Simulation summary

- HfZrO4 [Pc], Sc on Hf's site next to Sr on Hf's site, polar orthorhombic phase, Hf and Zr in alternate (001) planes, charge -1, atom: Sr with 8 O at 2.34 to 2.92 Å, part of the defect: PBEsol ΔSCF on r2SCAN geometries (remark: such values missed their lab check, which had only other elements) Sr 3d core-level binding energy shift relative to substitutional Sr on the Hf site in charge state -2 1.09 eV